Calculated properties

Within r²SCAN+U, Cr$_{2}$O$_{12}$P$_{3}$Te [#9] is found to have a nearest neighbours (P–O) of 1.50 Å, a nearest neighbours (Cr–O) of 1.90 Å and a nearest neighbours (Te–O) of 2.11 Å.